CoNiCu4 (Cm), (010) surface, 6.1 Å film by MACE-MPA-0 (machine-learned potential) => E_surf 1.70 J/m^2
Ga5Al2PAs6 (I-4m2), neutral P interstitial, 28-atom cell, from the pure elements by hybrid DFT (HSE06) (remark: doubtful: it includes the strain energy of another functional's geometry) => E_f 3.32 eV
ZrTi2In5(100) surface (I4/mmm), 10.6-Å-thick slab by DFT (PBEsol) => E_surf 1.32 J/m^2
Hf3TiS5Se3, 2D form by DFT (PBEsol) => E_vac − E_VBM 5.71 eV
PtSi2(010) surface (Pnnm), 12.0-Å-thick slab by PET-MAD-S 1.6 (machine-learned potential) => E_surf 1.52 J/m^2
Ta4Al3 (P6/mmm), neutral Ta on the Al site, 28-atom simulation cell, Al-rich chemical potentials by DFT (r2SCAN) => E_f 1.20 eV
BaSrCaRuO6 (F-43m) by DFT (r2SCAN) (remark: not the ground state) => bulk modulus K 125 GPa
CdSn5TeS5 (Cm) by hybrid DFT (HSE06) (remark: doubtful: it includes the strain energy of another functional's geometry) => E_mix (ref. CdSn5Te6 and CdSn5S6, both C2/m) -3.399 meV/atom
Ag5AuCu10 (Immm) by DFT (PBEsol) => D(E) averaged from about 0.4 eV below to about 0.4 eV above EF 0.281 states/eV per atom, E_mix (ref. Au3Cu5 and Ag3Cu5, both Cmmm) -0.388 meV/atom
ZnGa2S2Te2 (P1), neutral vacancy on the Zn sublattice, supercell size: 35 atoms, reference: pure elements by hybrid DFT (HSE06) (remark: doubtful: it includes the strain energy of another functional's geometry) => E_f 2.61 eV
Ni3ZnC (Pm-3m), Al incorporated on the Zn sublattice, 1 of 8 replaced by DFT (PBEsol) => D(E) averaged from about 0.4 eV below to about 0.4 eV above EF 0.673 states/eV per atom
Sr2ScSbO6(010) surface (P21/c), 8.5-Å-thick slab by HSE12s => EA 3.12 eV
Rh3Sn (Pm-3m) by PET-OMAD-S (machine-learned potential) => ΔHf -0.29 eV per atom
GaAl2PSb2(100) surface (Imm2), 4.2-Å-thick slab by MS1 => EA 3.61 eV
Cs2MgCdP2 (P-4m2), In substituting for Cd, 1 in 8 by hybrid DFT (HSE06) => calculated width of the largest electronic gap close to EF 1.394 eV, calculated occupied-unoccupied gap 0.000 eV
VMo2 (Cmcm) by DFT (r2SCAN) => calculated band gap 0.00 eV